First-principles data

Within r²SCAN, rhombohedral In$_{2}$Y$_{2}$Se (R$\bar{3}$m) is found to have an electrical resistivity at 300 K of 36.6 uOhm cm.